First-principles data

* La4Ga6O15 in Ima2, #46, ion: Li, by: interstitial, directions: 1: HSE06 (on a learned potential's structures, which DFT didn't relax again where its forces were small, with any size correction from that potential's own relaxations, and in HSE06's lattice) HSE06 migration barrier of interstitial Li along the lowest-energy path 1.169 eV
* Na3TlFe2O6 in C2/m, ion: Li, by: interstitial, directions: 1: a search for hops corrected in HSE06 (with a learned potential, which alone relaxed some or all structures) HSE06 migration barrier of interstitial Li along the lowest-energy path 0.587 eV
* CrGeSbO6 in P42nm, ion: Li, by: interstitial, directions: 1: HSE06 (on a learned potential's structures, which DFT didn't relax again where its forces were small, with any size correction from that potential's own relaxations, and in HSE06's lattice) HSE06 migration barrier of interstitial Li along the lowest-energy path 0.65 eV
* SrTi(BO3)2 in R-3, #148, ion: Li, by: interstitial, directions: 1: a search for hops corrected in HSE06 (with a learned potential, which alone relaxed some or all structures) HSE06 migration barrier of interstitial Li along the lowest-energy path 0.68 eV
* Y2Mn2O7 in Fd-3m, #227, ion: Li, by: interstitial, directions: 1: a search for hops corrected in HSE06 (with a learned potential, which alone relaxed some or all structures) HSE06 migration barrier of interstitial Li along the lowest-energy path 2.305 eV
* MgHfN2 in I41/amd, #141, ion: Li, by: interstitial, directions: 1: a search for hops corrected in HSE06 (with a learned potential, which alone relaxed some or all structures) HSE06 migration barrier of interstitial Li along the lowest-energy path 0.83 eV
* yttrium digermanate (Y2Ge2O7) in P43212, #96, ion: Li, by: interstitial, directions: 1: a search for hops corrected in HSE06 (with a learned potential, which alone relaxed some or all structures) HSE06 migration barrier of interstitial Li along the lowest-energy path 1.154 eV